* MnFe5 in Cmmm: r2SCAN meta-GGA average interband ε₂ between 800 and 2500 nm 25
* TiRhPtIn in I-4m2: r2SCAN meta-GGA average interband ε₂ between 800 and 2500 nm 29
* Ru2TaIn in P4/mmm: r2SCAN meta-GGA average interband ε₂ between 800 and 2500 nm 18
* Li2Sm2Ge3 in Cmcm: r2SCAN meta-GGA average interband ε₂ between 800 and 2500 nm 21
* SrGe2 in P-3m1: r2SCAN meta-GGA average interband ε₂ between 800 and 2500 nm 8.2
* InTiSe2 in P-6m2: r2SCAN meta-GGA average interband ε₂ between 800 and 2500 nm 18
* Zr4CO in Pnc2: r2SCAN meta-GGA average interband ε₂ between 800 and 2500 nm 32
* Ba2CaPd3Sb4 in P-4m2: r2SCAN+rVV10 average interband ε₂ between 800 and 2500 nm 22
* Cu10Si3 in P63/m: r2SCAN meta-GGA average interband ε₂ between 800 and 2500 nm 21
* Y3Mg2Ru in Cmmm: r2SCAN meta-GGA average interband ε₂ between 800 and 2500 nm 32
* Pd3ZnB in Cmmm: r2SCAN meta-GGA average interband ε₂ between 800 and 2500 nm 26
* Ba5PbI4 in I4/m: r2SCAN+rVV10 average interband ε₂ between 800 and 2500 nm 4.3
* TiNiPt2 in P4/mmm: r2SCAN meta-GGA average interband ε₂ between 800 and 2500 nm 30
* CoPtTe4 in P2/m: r2SCAN+rVV10 average interband ε₂ between 800 and 2500 nm 25
* La3IrPt2Ga3 in P-62m: r2SCAN meta-GGA average interband ε₂ between 800 and 2500 nm 38
* Zr5C4O in Immm: r2SCAN meta-GGA average interband ε₂ between 800 and 2500 nm 17
* MgTiRh2 in P4/mmm: r2SCAN meta-GGA average interband ε₂ between 800 and 2500 nm 42
* Ba5P9 in Fdd2: r2SCAN+rVV10 average interband ε₂ between 800 and 2500 nm 3.0
* Hf2RhAl3 in P63/mmc: r2SCAN meta-GGA average interband ε₂ between 800 and 2500 nm 32
* Sr3Pd4As4 in Immm: r2SCAN meta-GGA average interband ε₂ between 800 and 2500 nm 19
* ScRu4Sn6 in I-42m: r2SCAN meta-GGA average interband ε₂ between 800 and 2500 nm 19
* InTe in P63/mmc: r2SCAN+rVV10 average interband ε₂ between 800 and 2500 nm 10
* SrCu4AsP2 in P4/mmm: r2SCAN meta-GGA average interband ε₂ between 800 and 2500 nm 9.0
* Sc2GaAs in Cmcm: r2SCAN meta-GGA average interband ε₂ between 800 and 2500 nm 13